Computed values

When Y3GeO7 (C2221) is calculated with DFT (r2SCAN), the bulk modulus is 160 GPa.
We ran DFT (r2SCAN) on trigonal HfTa2Cr8Al (P3m1, trigonal) and found that its permittivity at 633 nm (ε1) is 5.1 and its permittivity at 633 nm (ε2) is 36.